First-principles data

Within r2SCAN+SOC, Cu3Sn (space group No. 221) (remark: doubtful: it includes the strain energy of another functional's geometry) is found to have an E_form of 0.07 eV per atom. When Cu3Sn (orthorhombic Cu3Ti type, Pmmn) is measured, the formation enthalpy is -32.8 kJ/mol.
Within vdW-DF3-opt1, In6Ga2Bi (space group No. 12) (remark: doubtful: it includes the strain energy of another functional's geometry) is found to have an E_form of 0.03 eV per atom.
Within MACE-MPA-0 (machine-learned potential), Co7Ni2Cu (space group No. 156) is found to have an E_form of 0.02 eV per atom.
Pt2Au (space group P-3m1) was studied in SG4, where its E_form equals 0.04 eV per atom.
Ru7Ir5 (space group No. 156) was studied in r²SCAN, where its E_form equals -0.02 eV per atom.
Within SOGGA, Au4Cu (space group No. 139) (remark: doubtful: it includes the strain energy of another functional's geometry) is found to have an E_form of -0.01 eV per atom.
Within optB88-vdW, Mg3Y2Au4 (space group P-3m1) (remark: doubtful: it includes the strain energy of another functional's geometry) is found to have an E_form of -0.71 eV per atom.
Within PBEsol, Ru3Rh2Co5 (space group No. 156) (remark: doubtful) is found to have an E_form of 0.11 eV per atom.
CaTaGe (space group No. 129) was studied in AM05 (remark: doubtful: it includes the strain energy of another functional's geometry), where its E_form equals -0.44 eV per atom.
Sn3GeSi2 (space group No. 8) was studied in PET-OMat-S (machine-learned potential), where its E_form equals 0.12 eV per atom.
Within PBEsol, barium aluminate (space group No. 40) is found to have an E_form of -3.13 eV per atom. Experimentally, BaAl2O4 (P63) has a formation enthalpy of -557.88 kcal/mol (298 K).
Within PET-OMat-S (machine-learned potential), Ca3NiCu (space group No. 11) is found to have an E_form of -0.08 eV per atom.
Within HSE06, Ni3Ag6In2 (space group No. 12) is found to have an E_form of 0.10 eV per atom.
RbNaHgF6 (space group No. 149) was studied in vdW-DF3-opt1 (remark: doubtful: it includes the strain energy of another functional's geometry), where its E_form equals -1.81 eV per atom.
Within r²SCAN, MgPd7Sb2As2 (space group No. 12) is found to have an E_form of -0.40 eV per atom.
Within r2SCAN+rVV10, W2O3I4 (space group No. 12) is found to have an E_form of -1.33 eV per atom.
Cu2CdSnSeTe3 (space group No. 8) was studied in r²SCAN, where its E_form equals -0.31 eV per atom.
TiNbRh6In4 (space group I4/mmm) was studied in PBEsol, where its E_form equals -0.48 eV per atom.
Within r²SCAN, NbFeP (space group No. 62) is found to have an E_form of -0.79 eV per atom.
HfTiNiSi3 (space group Amm2) was studied in mBEEF (remark: doubtful: it includes the strain energy of another functional's geometry), where its E_form equals -0.42 eV per atom.
ruthenium dinitride (space group No. 58) was studied in WC, where its E_form equals -0.08 eV per atom.
MgS (space group P42/mnm) was studied in HSE06, where its E_form equals -1.53 eV per atom. As measured, MgS (Fm-3m) has a formation enthalpy of -346 kJ/mol (298.15 K).
Within PBEsol, Nb6SnPb (space group No. 200) is found to have an E_form of -0.08 eV per atom.
Within r²SCAN, ZrHf2Se6 (space group No. 162) (remark: doubtful: it includes the strain energy of another functional's geometry) is found to have an E_form of -1.57 eV per atom.
Within optB86b-vdW, Ag3BiTe4 (space group Pmn21) (remark: doubtful: it includes the strain energy of another functional's geometry) is found to have an E_form of 0.07 eV per atom.
Within r²SCAN, CsPbAs (space group R3m) is found to have an E_form of -0.49 eV per atom.
An atomically thin sheet of NbMo3S4Se4 (space group No. 8) (layer number N = 1) was studied in r²SCAN (remark: doubtful: it includes the strain energy of another functional's geometry), where its E_form equals -0.91 eV per atom.
Nb2RhS6 (space group No. 12) was studied in rMS-RPBEl (remark: doubtful: it includes the strain energy of another functional's geometry), where its E_form equals -0.71 eV per atom.
Within vdW-DF3-opt1, BeZn3SeTe3 (space group No. 8) (remark: doubtful: it includes the strain energy of another functional's geometry) is found to have an E_form of -0.43 eV per atom.
Within PBEsol, Cu2CdSiTe3S (space group No. 7) is found to have an E_form of -0.20 eV per atom.
YScO4 (space group Cm) was studied in MACE-MPA-0 (machine-learned potential), where its E_form equals -3.04 eV per atom.
Within r²SCAN, CaYPt2 (space group No. 38) is found to have an E_form of -1.16 eV per atom.